Computed values

According to harmonic transition-state theory on optB88-vdW//rev-vdW-DF2, BH2Br* dissociation to BH2* + Br* at the (321) surface of molybdenum (remark: the same calculation in rev-vdW-DF2 missed its lab check on barriers) has a log10 of the forward rate constant in s⁻¹ at 200 °C of 12.8, a log10 of the forward rate constant in s⁻¹ at 300 °C of 12.8, a log10 of the forward rate constant in s⁻¹ at 400 °C of 12.7, a log10 of the backward rate constant in site⁻¹ s⁻¹ at 300 °C and unit coverages of -0.8 and a log₁₀ of the surface reaction probability per collision from the gas phase at 300 °C of 0.0. According to ωB97M-V//ωB97X-D3(BJ), the protonolysis reaction In(CH3)3(g) + N2H4(g) → In(NH2NH)(CH3)2(g) + CH4(g) (remark: this method missed its lab check on activation energies) has a singlet TS enthalpy relative to isolated reactants (T = 298 K) of 68.7 kJ/mol. At the r2SCAN+rVV10 level, polar orthorhombic (Pca21) Hf0.5Zr0.5O2 with Te on 12.5% of the cation sites (fully relaxed, one Hf14Zr14Te4O64 special quasirandom structure (SQS), single-domain, x_1 along the long axis and x_3 along P, with P referenced to fluorite) (remark: not checked against measurements) shows a stiffness matrix element C44 of 92 GPa, a stiffness matrix element C55 of 94 GPa and a stiffness matrix element C66 of 115 GPa. According to a mean-field microkinetic model on r2SCAN+rVV10//rev-vdW-DF2 (worse than guessing on published processes), Rh-on-Rh(111) thermal ALD (Rh(C5H4Et)(cod) → O2 → CH3OH) (doses: 10 Pa for 2 s then 100 Pa for 10 s then 100 Pa for 10 s, with 5 s purges, cod: 1,5-cyclooctadiene) (remark: this model missed its lab check; the model has no sink for the precursor's carbon, so any that stays limits growth; no sign that the precursor is stable; the slab's lower magnetic state isn't used) has an ALD process window, max. temperature (50–400 °C scanned) of 400 °C. At the transition-state theory on ωB97M-V//r2SCAN+rVV10 level, the reaction O-HfCl3* + iPrOH → O-HfCl2(OiPr)* + HCl (co-reactant's ligand exchange; following O-H* + HfCl4 → O-HfCl3* + HCl; the grafted Hf is bonded to one O and one OH of the surface) on α-cristobalite SiO2(101) with 4.9 single silanols per nm² (1.63 nm² cell) (remark: r2SCAN+rVV10 missed its lab check on barriers; the products lie above the transition state) shows a base-10 logarithm of the per-site rate (s⁻¹, per free site) of barrier crossing from the gas at 1 Torr and 200 °C of 1.8, a base-10 logarithm of the per-site rate (s⁻¹, per free site) of barrier crossing from the gas at 1 Torr and 300 °C of 1.5, a base-10 logarithm of the per-site rate (s⁻¹, per free site) of barrier crossing from the gas at 1 Torr and 400 °C of 1.3, a log₁₀ of the first-order rate constant for reaction from the adsorbed state, in s⁻¹, at 100 °C of -0.9, a log₁₀ of the first-order rate constant for reaction from the adsorbed state, in s⁻¹, at 200 °C of 2.0 and a log₁₀ of the first-order rate constant for reaction from the adsorbed state, in s⁻¹, at 300 °C of 3.9. At the PBEsol on r2SCAN+rVV10 geometries level, a free-standing θ-Al2O3(001) slab (C2/m) with 6 cation layers (11.8 × 2.9 × 5.6 Å cell setting, 2×1 lateral supercell, uptake of 2 HCl per 34 Å² of each surface) (remark: not checked against measurements) shows a surface energy (mean of both faces, relative to the crystal and free HCl at 0 K) of -0.06 J m⁻², a total energy minus the energies of α-phase bulk (corundum, R-3c) and isolated HCl at 0 K of 84.1 meV per cation, an energy of the crystal that it was cut from relative to the bulk α (corundum, R-3c) phase of 94.7 meV per cation and an average adsorption energy E_ads per HCl molecule, referenced to the clean slab (negative if favourable) of -2.573 eV. At the GGA-PBEsol level, palladium cluster (n = 5) on a bare AlN(10-10) substrate (without surface reaction) (remark: the same calculation in r2SCAN+rVV10 missed its lab check; a larger cell may hold a lower, longer shape) shows an energy of the heaped or upright form less the flat-lying form of -0.03 eV. At the rev-vdW-DF2 level, As in place of one Mo atom 1.5 Å below the Si-terminated Mo3Si(110) surface (As relaxes off the site) (remark: this method missed its lab check on pure metals) shows a formation energy of substitutional As at the Mo site relative to AsH3(g) − 3/2 H2(g) and Mo(s) of -0.27 eV and a segregation energy relative to the equivalent site 4.1 Å below the surface (negative if this site is favored) of -1.20 eV. According to HSE06 ΔSCF on r2SCAN+rVV10 geometries, an N atom (bonded to N and C, and to Si of the surface) of intact adsorbed benzotriazole on pristine p(2×2)-reconstructed Si(100) with buckled dimers (adsorption density 0.85 nm⁻²) (remark: not checked against measurements; less sure, as electrons probably drifted into a level that the hole pulls down) has a core-level N 1s binding-energy shift (relative to N bonded to N and C in gaseous benzotriazole) of 0.94 eV. According to CCSD(T)//ωB97X-D3(BJ), the gas-phase EI fragmentation pathway WHCl4 + e⁻ → WHCl3 + Cl⁺ + 2e⁻ (remark: not checked against measurements) has a thermochemical threshold at 0 K of 15.75 eV. According to B2GP-PLYP-D3(BJ)//ωB97X-D3(BJ), the gas-phase dissociative ionization e⁻ + WO(OMe) → W(OMe) + O⁺ + 2 e⁻ (remark: not checked against measurements; a ground state's spin is unsure) has a thermochemical threshold at 0 K of 21.49 eV. According to non-spin-polarized r2SCAN+rVV10//rev-vdW-DF2 in VASP, the reaction B2* → 2 B* on NiSi(111) (remark: the same calculation in rev-vdW-DF2 missed its lab check; these minima needn't be the lowest) has an ETS − E_min, with min the local minimum just before the transition state of 0.358 eV and a reverse barrier height measured from the first local minimum past the saddle point of 0.085 eV.